r2SCAN+rVV10 run on K16Cd8OTe15 [Pmn21] finished: enthalpy of formation = -1.03 eV atom⁻¹
r2SCAN meta-GGA run on Mo1 Na1 O24 Y12 Zr2 [R-3] finished: enthalpy of formation = -3.62 eV atom⁻¹
r2SCAN meta-GGA run on N1 O2 Sm1 Ti1 [Pmc21] finished: enthalpy of formation = -2.98 eV atom⁻¹
r2SCAN meta-GGA run on Cu9 Mg10 Si2 [Fmm2] finished: enthalpy of formation = -0.16 eV atom⁻¹